{"compound": "famatinite-type Cu3AsSe4", "system": "under uniaxial strain of +1.5% in the [001] direction, other dimensions fixed", "method": "PBEsol", "mean distance to the nearest neighbour [Å]": 2.388, "shortest distance from Se to its first shell of neighbours [Å]": 2.372, "longest distance from Se to its first shell of neighbours [Å]": 2.484}
{"compound": "Co6RhRu", "space_group": "Pmm2, #25", "system": "applied [010]–[001] shear of +5.4%", "method": "PBEsol", "mean distance to the nearest neighbour [Å]": 2.398, "shortest distance from Ru to its first shell of neighbours [Å]": 2.484, "longest distance from Ru to its first shell of neighbours [Å]": 2.605}